Computed values

## monoclinic TiMoGe4 in C2/m
r²SCAN+SOC results
E_form: -0.18 eV per atom

## tetragonal TaNbMo6 in P4/mmm, +2% equibiaxial strain in (100)
r²SCAN results
volume per atom: 16.5 A^3/atom